crystal, space group, functional, result
InSrI₂Br, Cmcm, r2SCAN+rVV10, hole eff. mass (b direction) 1.2 m_e; hole eff. mass (a direction) 1.4 m_e; hole effective mass along c 1.9 m_e
Lu₆BaGe₇O₂₄, P2₁/m, r2SCAN meta-GGA, effective hole mass along a direction 17° from the a axis 8.5 m_e; hole eff. mass (b direction) 9.6 m_e; hole mass 17° off the ab-plane normal 18 m_e